Calculated properties

Task: estimate the DFT-r2SCAN result for Ti5MnCo4 (space group P4/mmm).
Answer: reflectivity (450 nm) 56 %, reflectivity (550 nm) 52 %, reflectivity (633 nm) 52 % and reflectivity (650 nm) 51 %

Task: estimate the r2SCAN+rVV10 result for Pa2O2Cl5 (space group Cmmm).
Answer: volume 27.1 A^3/atom